* Al substituting for Si at the (114)[1-10] symmetric tilt grain boundary in C11b WSi2, one solute atom per 0.82 nm²: r2SCAN meta-GGA (remark: not checked against measurements) segregation energy at the free surface for the solute in its preferred site on either fracture surface, zero at a substitutional site in bulk WSi2 (negative = segregates) 0.20 eV